Calculated properties

1. B19 WIr, (100) biaxial strain, ε = +0.75%: DFT-HSE06 (remark: without LO-TO splitting) highest-frequency Γ mode without LO–TO splitting 182 1/cm